RaCrF4 in I4/mcm, #140
functional: r2SCAN+U
density ρ: 5.42 g/cc

KGeTaS5 in P-1, #2
functional: r2SCAN+rVV10
magnetization M: 0.00 μB per atom

Mn3CrO8 in P2/m, #10, element: Li
functional: r2SCAN+U
mean binding energy of lithium in the interstices: 3.86 eV per atom
average Li intercalation voltage: 3.86 V
volumetric strain ΔV/V0 due to filling with Li: 12.9 %
lithium uptake in atoms per formula unit: 2
energy of the Li-filled structure relative to competing phases: 33 meV/atom

(AsCl3)(AsOCl3) in P-1
functional: PBE+D3
volume per atom: 27.0 Å^3/atom

ZrPtBe in Pnma, #62
functional: r2SCAN meta-GGA
volume per atom: 15.1 Å^3/atom

Ba2HgMoO6 in R-3, #148
functional: r2SCAN meta-GGA
volume per atom: 15.0 Å^3/atom

lithium orthoborate in P-1, #2
functional: r2SCAN meta-GGA
formation enthalpy: -2.39 eV per atom

LuCuZnAs2 in P3m1, #156
functional: r2SCAN meta-GGA
magnetization M: 0.00 μB per atom

Li4Sr3Mn2N6 in C2/m
functional: r2SCAN meta-GGA
formation enthalpy: -0.76 eV per atom

ordered MgTe0.25Se0.75 in P-6m2, #187
functional: r2SCAN+rVV10
volume per atom: 21.7 Å^3/atom

Na3SrBiO5 in P-1, #2
functional: r2SCAN meta-GGA
computed minimum direct energy gap: 1.87 eV

RbKPb2S3 in P-1
functional: r2SCAN+rVV10
formation enthalpy: -0.96 eV per atom

cubic Laves phase ThMg2
functional: r2SCAN meta-GGA
formation enthalpy: 0.00 eV per atom
experimental value: ThMg2 (phase not stated): formation enthalpy -7.5 kcal/mol (298 K)

BiF5 in C2/c
functional: r2SCAN+D4
density ρ: 5.73 g/cc
energy relative to the most stable decomposition products: 6 meV/atom
experimental value: BiF5 (I4/m): density 5.55 g/cm³ (298 K)

MnV2Te3 in P-3m1, #164
functional: r2SCAN meta-GGA
magnetization M: 0.00 μB per atom

KReN2 in P63/mmc, #194
functional: r2SCAN+rVV10
volume per atom: 11.8 Å^3/atom

cubic gallium phosphide
functional: HSE06, on the structure from r2SCAN, of the electrons alone, at long wavelengths
refractive index from the HSE06 hybrid functional: 2.980
Δn (HSE06): 0.000
experimental value: refractive index 3.36 (zincblende, 300 K)

ordered Ba0.5Ca0.5Cl2 in P21/c, #14
functional: r2SCAN+rVV10
formation enthalpy: -2.88 eV per atom

copper metavanadate in P4/mmm, #123
functional: r2SCAN meta-GGA
formation enthalpy: -2.07 eV per atom

K2BeFeO4 in I-4, #82
functional: r2SCAN meta-GGA
largest atomic magnetic moment: 2.88 Bohr magnetons
spontaneous magnetization: 0.00 T
E(lowest non-FM order) − E(FM): -16 meV per magnetic atom

MgCoGa2 in C2/m
functional: r2SCAN meta-GGA
formation enthalpy: -0.02 eV per atom

BaSrI3 in Cm, #8
functional: r2SCAN+rVV10
formation enthalpy: -1.81 eV per atom

RbLaHf2O6 in R3
functional: HSEsol
computed E_gap: 5.55 eV

Tl2ZrF6 in Fm-3m
functional: r2SCAN+rVV10
volume per atom: 17.8 Å^3/atom

BaRh3Pb2 in Pmmn
functional: r2SCAN meta-GGA
volume per atom: 22.3 Å^3/atom

Cs2KFeF6 double perovskite
functional: HSE06 hybrid DFT
volume per atom: 19.0 Å^3/atom

KSbSe3 in P-1, #2
functional: optB86b-vdW
magnetization M: 0.00 μB per atom

Ca2ScSi2 in P4/mbm
functional: r2SCAN meta-GGA
formation enthalpy: -0.54 eV per atom

Sr2OTe in P4/nmm, #129
functional: HSE06 hybrid DFT
computed E_gap: 2.84 eV

double perovskite Sr2CrTaO6
functional: r2SCAN+U
density ρ: 6.81 g/cc
energy relative to the most stable decomposition products: -70 meV/atom

Ba2P2PoS5 in P-1, #2
functional: r2SCAN+rVV10
remark: the crystal is unstable
energy to release solid elemental sulfur: 0.87 eV per S atom

Cr3GeN in P-421m, #113
functional: DFT (PBE)
density ρ: 7.10 g/cc
energy relative to the most stable decomposition products: 10 meV/atom
E_coh per atom: 4.53 eV per atom
density of states at the Fermi level: 0.67 per eV per atom